Computed values

## hexagonal dicobalt germanide
PET-OMat-S (machine-learned potential) results
volume per atom: 12 Å³ per atom